LaPt(111) in Cmcm was studied in DFT (r2SCAN), where its surface formation energy equals 0.89 J m⁻².